Task: estimate the r2SCAN on HSE06 geometries result for substitutional Si on the Hf site adjacent to interstitial O in monoclinic HfO2 (charge -1, spin 1/2, about C1 symmetry, nucleus: O with 3 Hf at 2.00 to 2.14 Å and 1 O at 2.26 Å, 3.64 Å from the atom with the most spin) (remark: this charge is never the stable one; in a test radical the isotropic part was over 25% off the all-electron value).
Answer: isotropic ¹⁷O hyperfine coupling a -8.34 MHz and axial ¹⁷O hyperfine coupling b (A∥ = a + 2b) -7.40 MHz

Q: What does PBEsol on HSE06 geometries give for substitutional N on the O site in B4 ZnO (charge +2, spin 1/2, about Cs symmetry, nucleus: O with 1 N at 1.36 Å and 1 Zn at 2.00 Å, 1.36 Å from the atom with the most spin) (remark: this charge is never the stable one)?
A: The isotropic ¹⁷O hyperfine coupling a is -15.6 MHz, the axial ¹⁷O hyperfine coupling b (A∥ = a + 2b) is -54.8 MHz, the quadrupole coupling eQVzz/h of ¹⁷O is -10.4 MHz and the net spin on the atom (in its Voronoi cell) is 0.333 electrons.

Q: What does HSE06 hybrid DFT give for interstitial O adjacent to interstitial O in alpha-quartz SiO2 (space group No. 154) (charge 0, spin 1, about C1 symmetry, nucleus: O with 2 Si at 1.60 to 1.61 Å, 2.47 Å from the atom with the most spin)?
A: The isotropic ¹⁷O hyperfine coupling a is 2.35 MHz, the axial ¹⁷O hyperfine coupling b (A∥ = a + 2b) is 0.38 MHz, the quadrupole coupling eQVzz/h of ¹⁷O is -6.42 MHz, the field-gradient asymmetry η is 0.19, the net spin on the atom (in its Voronoi cell) is 0.001 electrons and the net s spin on the atom (in its PAW sphere) is -0.001 electrons.

Q: What does DD-PBE0 on HSE06 geometries give for a Zn vacancy defect adjacent to an interstitial H atom in InGaZnO4 (space group No. 10) (Ga and Zn ordered in rows, charge 0, spin 1/2, about C1 symmetry, nucleus: O with 1 Ga at 1.89 Å and 1 Zn at 2.00 Å, with the most spin) (remark: this charge is never the stable one)?
A: The isotropic ¹⁷O hyperfine coupling a is -46.9 MHz, the axial ¹⁷O hyperfine coupling b (A∥ = a + 2b) is -129 MHz, the quadrupole coupling eQVzz/h of ¹⁷O is -14.4 MHz and the net spin on the atom (in its Voronoi cell) is 0.871 electrons.

Q: What does PBEsol on HSE06 geometries give for an oxygen–titanium divacancy in rutile (TiO2) (charge -1, spin 1/2, about C1 symmetry, nucleus: O with 2 Ti at 1.98 to 2.01 Å, with the most spin) (remark: this charge is never the stable one)?
A: The isotropic ¹⁷O hyperfine coupling a is -21.2 MHz, the axial ¹⁷O hyperfine coupling b (A∥ = a + 2b) is -92.0 MHz, the quadrupole coupling eQVzz/h of ¹⁷O is -9.71 MHz and the net spin on the atom (in its Voronoi cell) is 0.647 electrons.

Q: What does HSE06 hybrid DFT give for an interstitial H atom adjacent to an interstitial H atom in HfZrO4 (space group No. 7) (polar orthorhombic phase, Hf and Zr in alternate (001) planes, charge -1, spin 1/2, about C1 symmetry, nucleus: O with 2 Zr at 2.05 to 2.18 Å, 1 Hf at 2.10 Å and 1 H at 2.25 Å, 2.18 Å from the atom with the most spin) (remark: this charge is never the stable one)?
A: The isotropic ¹⁷O hyperfine coupling a is -6.55 MHz, the axial ¹⁷O hyperfine coupling b (A∥ = a + 2b) is -4.83 MHz, the quadrupole coupling eQVzz/h of ¹⁷O is 1.65 MHz, the field-gradient asymmetry η is 0.78, the net spin on the atom (in its Voronoi cell) is 0.033 electrons and the net s spin on the atom (in its PAW sphere) is 0.001 electrons.

Task: estimate the PBEsol on HSE06 geometries result for Mg on In's site next to a vacancy of O in bixbyite In2O3 (space group Ia-3) (charge +2, spin 1/2, on the In site with 6 O at a mean 2.19 Å, about C1 symmetry, nucleus: O with 1 Mg at 2.03 Å and 2 In at 2.26 to 2.27 Å, with the most spin).
Answer: isotropic ¹⁷O hyperfine coupling a -29.5 MHz, axial ¹⁷O hyperfine coupling b (A∥ = a + 2b) -71.1 MHz, quadrupole coupling eQVzz/h of ¹⁷O -7.03 MHz and net spin on the atom (in its Voronoi cell) 0.478 electrons

Q: What does DD-PBE0 on HSE06 geometries give for substitutional Mg on the Ga site in beta-Ga2O3 (charge 0, spin 1/2, on the Ga site with 6 O at a mean 2.00 Å, about C1 symmetry, nucleus: O with 2 Ga at 1.81 to 1.82 Å and 1 Mg at 1.98 Å, 2.86 Å from the atom with the most spin)?
A: The isotropic ¹⁷O hyperfine coupling a is -6.19 MHz, the axial ¹⁷O hyperfine coupling b (A∥ = a + 2b) is -5.42 MHz, the quadrupole coupling eQVzz/h of ¹⁷O is 5.51 MHz and the net spin on the atom (in its Voronoi cell) is 0.029 electrons.